DFT results

With DFT (r2SCAN), we obtain for MgAsTe₂Br [C2/m] a hole mass (harmonic mean over directions) of 0.420 m_e.